Relaxed structures from a DFT study of these cases:
- an inhibitor layer of p-toluidine (bound by toluidine + OH* → C7H8N* + H2O) on amorphous HfO2 with 6.7 OH per nm²
- a full inhibitor layer of p-toluidine (bound by toluidine + OH* → C7H8N* + H2O) on amorphous HfO2 with 6.7 OH per nm²

They can include metastable forms and reference structures, such as a clean host or a free molecule. Learned potentials proposed many of the starting structures, and made any amorphous part.

A slab (C28H42Hf28N4O59), relaxed in r2SCAN+rVV10 with the first 49 atoms held:
161
Lattice="11.0452 0 0 -0.3012 10.8186 0 0 0 32.5" pbc="T T F"
H 3.936 6.808 6
O 4.147 7.473 6.655
H 0.503 1.544 7.021
H 2.618 3.776 7.005
O 1.034 0.885 7.479
O 1.971 3.436 7.627
H 6.892 8.544 7.691
O 1.544 9.102 7.869
O 9.528 8.735 8.066
Hf 3.057 7.979 8.209
H 4.377 10.627 8.22
O 2.018 6.307 8.3
O 4.565 9.685 8.312
O 6.901 8.257 8.61
Hf -0.088 9.996 8.559
O 10.165 4.413 8.75
Hf 2.333 1.742 8.914
O 4.261 1.958 8.916
Hf 1.026 4.792 8.981
H 6.879 6.044 8.958
O 9.872 0.572 9.287
O 6.962 5.309 9.578
O 7.571 2.533 9.751
Hf 8.725 8.243 9.782
O 1.72 0.124 9.932
Hf 5.617 9.168 10.042
O 1.548 3.061 10.13
Hf 8.717 4.309 10.109
O 3.958 7.954 10.117
Hf 5.618 2.347 10.356
O 9.403 6.454 10.389
O 10.53 9.066 10.431
O 5.564 0.263 10.567
Hf 8.797 1.012 10.78
O 7.66 9.826 10.836
O 0.983 5.385 10.872
O 5.046 4.194 10.951
O 6.887 7.56 10.973
O 9.74 2.813 11.216
Hf 6.206 5.764 11.69
O 1.466 8.172 11.661
Hf 0.733 10.249 11.7
Hf -0.152 6.857 11.828
Hf 0.517 3.438 11.92
O 7.726 4.499 11.956
O 4.279 2.079 12.061
O 6.846 1.814 12.203
Hf 3.387 7.977 12.179
O 5.192 9.052 12.168
O 9.955 0.176 12.261
O 0.987 1.482 12.346
O 4.161 6.109 12.331
O 2.793 10.165 12.548
Hf 5.172 0.304 12.643
O 10.287 5.031 12.574
Hf 4.013 4 12.742
O 9.39 8.097 12.791
Hf 7.37 8.681 12.764
O 2.083 3.9 13.189
O 6.725 6.87 13.465
O 6.685 10.444 13.531
Hf 7.443 3.117 13.627
O 5.738 4.243 13.623
O 0.442 9.908 13.718
O 0.385 6.873 13.892
Hf 10.772 1.063 13.986
O -0.083 3.143 14.224
O 3.029 8.1 14.248
O 8.836 1.719 14.293
O 4.397 0.187 14.512
Hf 10.223 5.136 14.551
Hf 10.158 8.595 14.743
O 8.274 4.679 14.82
Hf 2.243 10.074 14.75
H 5.696 4.957 14.949
O 7.919 8.727 14.881
O 6.504 1.859 15.049
O 1.555 1.212 15.098
O 3.196 5.209 15.13
Hf 7.911 0.126 15.188
Hf 1.839 3.309 15.204
O 3.849 2.858 15.387
Hf 7.469 6.639 15.385
Hf 1.925 6.8 15.359
O 9.621 10.516 15.366
O 9.492 6.811 15.588
O 0.746 5.062 15.769
O 0.965 8.627 15.834
O 5.815 5.373 15.868
Hf 4.913 1.304 16.107
O 3.203 10.538 16.681
O 6.59 0.083 16.812
Hf 4.161 4.614 16.875
N 6.949 7.346 17.28
N 2.135 3.645 17.433
N 2.893 6.663 17.366
H 3.711 7.276 17.407
H 9.391 8.465 17.37
H 6.309 10.223 17.509
H 2.724 10.475 17.515
H 1.423 1.064 17.552
O 4.964 2.756 17.639
H 7.209 4.144 17.609
H 1.545 4.446 17.647
H 0.279 6.132 17.673
H 6.148 6.857 17.68
C 7.389 8.322 18.143
C 8.67 8.891 18.057
C 1.736 1.465 18.512
H 5.475 2.814 18.456
C 0.745 6.586 18.54
C 2.107 6.923 18.516
C 2.108 2.807 18.587
C 7.29 4.355 18.67
N 5.059 5.349 18.673
H 9.27 3.554 18.787
H 10.068 10.322 18.794
C 9.07 9.912 18.907
C 6.553 8.823 19.165
C 8.466 4.037 19.338
C 6.224 4.991 19.339
H 4.463 5.888 19.292
H 5.565 8.389 19.277
H 9.944 6.618 19.605
C -0.046 6.869 19.641
H 1.135 10.438 19.574
C 1.725 0.665 19.653
C 2.633 7.538 19.659
H 3.675 7.842 19.673
C 2.409 3.337 19.846
H 2.66 4.39 19.932
C 8.237 10.407 19.91
C 6.972 9.827 20.027
H 10.023 0.955 20.651
H 8.381 1.591 20.691
H 10.644 3.518 20.712
C 8.654 4.332 20.687
C 6.419 5.288 20.701
C 8.98 0.687 20.83
C 0.477 7.483 20.778
C 1.835 7.796 20.768
H 6.295 10.174 20.803
C 2.038 1.189 20.907
C 2.365 2.543 20.981
H 5.622 5.79 21.244
C 7.599 4.967 21.35
C 9.931 3.984 21.393
H 2.282 8.268 21.636
H 10.415 4.871 21.812
H 10.167 8.828 21.763
H 8.881 0.394 21.88
H 2.581 2.986 21.948
C 10.629 7.848 21.927
H 9.809 7.135 22.033
C 2.009 0.337 22.141
H 0.961 10.366 22.058
H 9.758 3.29 22.221
H 2.675 10.673 22.315
H 7.706 5.216 22.402
H 0.134 7.891 22.869
H 1.78 0.933 23.026
